NaLaHf2O6 (P4/mmm) by PBE -> C33 344.7 GPa, C44 63.60 GPa, Poisson's ratio from the Hill-averaged bulk and shear moduli 0.284, polycrystalline P-wave velocity 6.175 km s⁻¹, polycrystalline transverse sound velocity 3.393 km s⁻¹, elastic Debye temperature θ_D 469.2 K
Ba3ZrTi2O9 (Amm2), +1% biaxial strain in the (100) plane by PBE -> unit-cell parameter a 12.04 Å, b-axis length 5.966 Å, lattice constant c 6.021 Å, volumetric mass density 5.705 g/cm3, mean NN distance 2.114 Å, shortest bond length from Ba to its first coordination sphere 2.782 Å
Ge7Si3 (R3m, No. 160) by GFN1-xTB (tight binding) -> calculated energy gap 0.28 eV
Ca2Cu6P5 (I4/mmm), -2% biaxial strain in the (001) plane by PBE -> unit-cell parameter a 3.933 Å, lattice constant c 25.10 Å, volumetric mass density 5.272 g/cm3, mean NN distance 2.435 Å, shortest bond length from Ca to its first coordination sphere 2.983 Å, maximum distance from Ca to its first-shell neighbors 3.195 Å; vs observed: unstrained Ca2Cu6P5 (I4/mmm): a = 4.015, c = 24.657 Å
Hf2Nb2CN3 (Pm), +0.75% biaxial strain in the (001) plane by PBEsol -> mean density of states in a window of roughly ±0.2 eV centred on E_F 0.316 states/eV per atom, strain energy E_s 1.963 meV per atom, ⟨σ_∥⟩ (tension positive) 3.925 GPa
ReO3-type WO3, -1.5% axial strain in the [110] direction by GW (G0W0 from PBE) -> calculated minimum vertical band gap 2.162 eV; vs observed: unstrained WO3 (P21/c): smallest direct gap 3.5 eV (direct optical gap, photoelectrochemical)
vanadium selenide VSe (Cmcm, No. 63), under 4 GPa by LDA -> magnetic moment per atom 0.00 μ_B/atom
scandium aluminum nitride Sc3AlN4 (C2/m, No. 12) by GW (G0W0 from PBE) -> calculated energy gap 1.19 eV
intermetallic Ag3Bi (Pm-3m, No. 221) by PBE -> lowest Γ-point phonon frequency excluding acoustic modes (imaginary reported as negative) 57.64 1/cm
K6Si2O7 (P21/c), +1.6% uniaxial strain along [010] by PBEsol -> strain energy E_s 0.811 meV per atom, applied uniaxial stress (σ > 0 for tension) 0.956 GPa
intermetallic Ag5CuSn2 (Pmm2, No. 25), -3% (100) biaxial strain by PBEsol -> strain energy E_s 16.95 meV per atom, ⟨σ_∥⟩ (tension positive) -5.015 GPa
MgZn2S2Se (P3m1, No. 156) by PBE -> average electron effective mass 0.17 m₀